DFT results

According to PBE, Al2GaNP2 (Imm2, orthorhombic) has an electron effective mass of 0.16 m_0. According to PBE, Pb4GeSe3Te2 (Cm) has an electron effective mass of 0.18 m_0. At the PBE level, ordered Sn0.25Si0.75S2 (C2, monoclinic) shows an electron effective mass of 0.60 m_0. At the PBE level, a sheet of WMoO6 (+2% uniaxial strain in its plane, at right angles to a shortest lattice vector, other dimensions held) shows an electron effective mass of 0.69 m_0. At the PBE level, Hf2SrBaO6 (P4/mmm, tetragonal) (+2% uniaxial strain along [110], other dimensions held) shows an electron effective mass of 0.49 m_0. At the PBEsol level, ScTaO4 (P21) shows an electron effective mass of 1.97 m_0. According to r2SCAN, MgLaYO4 (I4mm) has an electron effective mass of 0.54 m_0. According to AM05, Cd2SnSiO6 (R3) (-3.6% biaxial strain in the (10-10) plane) has an electron effective mass of 0.22 m_0.